[r2SCAN meta-GGA] GaP (space group F-43m), Ni substituting for Ga at the Ga-core 60° perfect dislocation, Burgers vector 1/2⟨110⟩, line along ⟨110⟩, glide plane (111), core structure: glide set, with a 5/7 ring and a single period, one defect per 15.4 Å of line: distance from Ni to its nearest atom (at the core, charge 0) = 2.25 Å, Löwdin charge of Ni (at the core, charge 0) = 0.69 e, Hirshfeld moment of Ni (at the core, charge 0) = 0.68 μB, distance of its best site from the core's centre (charge 0) = 0.9 Å, excess Voronoi volume of its best site in the clean core (charge 0) = 18.7 %
[r2SCAN meta-GGA] added Ni atom in a-GeS₂, q = 0, average of the lowest-energy sites of the cells (remark: this method missed its lab check; a learned potential made the glass; the guest binds to a flaw of the glass in some cells): distance from Ni to its nearest atom = 2.23 Å
[r2SCAN meta-GGA] added Ni atom in a-Si₄O₅N₂, q = +1, average of the lowest-energy sites of the cells (remark: this method missed its lab check; a learned potential made the glass): distance from Ni to its nearest atom = 1.96 Å
[r2SCAN meta-GGA] an extra Ni atom in amorphous SiOₓ with x = 1.5, charge +2, mean over cells' lowest sites (remark: this method missed its lab check; the glass is a bond-switching model): distance from Ni to its nearest atom = 2.04 Å
[r2SCAN meta-GGA] added Ni atom in a-SnO₂, q = +2, average of the lowest-energy sites of the cells (remark: this method missed its lab check; a learned potential made the glass; charge or spin leaves the guest in some cells): distance from Ni to its nearest atom = 1.88 Å